SOGGA11 gives CaMgPtGe$_2$ [No. 119] a calculated electronic band gap of 0.00 eV.

DFT-HSE06 gives TiCuZnGa [Pmmm] (remark: doubtful: it includes the strain energy of another functional's geometry) an E$_{form}$ of -0.25 eV/atom.

DFT-PBEsol gives CaSn$_2$O$_5$ [No. 63] an atomic volume of 14.3 A^3/atom.

MS1 gives KLi2F3 [Immm] (remark: doubtful) a m$_h$* (harmonic average over directions) of 2.476 m₀.

DFT-PBEsol gives La$_6$P$_2$Se$_3$S [No. 5] a softest optical mode frequency at q = 0 (negative if unstable) of 80.40 cm^-1.

DFT-PBEsol predicts that LaAuGa$_2$ [No. 166] (-1.5% biaxial strain in the (0001) plane) has an atomic volume of 21.2 A^3/atom.

DFT-HSE06 predicts that Na$_3$As [No. 221] has a mass per unit volume of 1.347 g/cm3, a nearest-neighbor distance averaged over all atoms of 2.809 Å, an a of 5.618 Å and a mean bond length between the Na site and its 2 nearest neighbours of 2.809 Å. In experiments on Na3As (P63/mmc), the density is 2.36 g/cm³.

DFT-PBEsol gives NbCr$_3$ [No. 71] (on the lattice of VCr3) (remark: without LO-TO splitting) an ω$_{max}$(Γ) of 394 cm^-1.